Simulation summary

According to r2SCAN+rVV10, LiSrSb (P-6m2) (no spin) has a calculated direct band gap of 1.38 eV.

According to hybrid DFT (HSE06), AgCuTiCl6 (R3) has a calculated direct band gap of 1.95 eV, a theoretical density of 2.93 g/cm³ and a ΔE vs. competing phases of 40 meV/atom.

According to hybrid DFT (HSE06), Rb2HgPdCl6 (I4/mmm) has a calculated direct band gap of 2.16 eV.

According to hybrid DFT (HSE06), TlPdCl3 (Cmcm) has a calculated direct band gap of 2.30 eV and a theoretical density of 5.51 g/cm³.